First-principles data

We ran PBEsol+D3 on ordered Mg0.5Zn0.5InSiN3 (P1, triclinic) (remark: doubtful: it includes the strain energy of another functional's geometry) and found that its excess enthalpy over a mechanical mixture of Cc ZnInSiN3 and Cc MgInSiN3 is 0.838 meV atom⁻¹.